First-principles data

Q: What does HSE06 hybrid DFT give for Ag2HfWO6 (R3)?
A: The atomic volume is 13.9 A^3/atom.

Q: What does rev-vdW-DF2 give for InBi2Te4 (R3m) (R3m order with 10% unlike pairs)?
A: The atomic volume is 33.3 A^3/atom.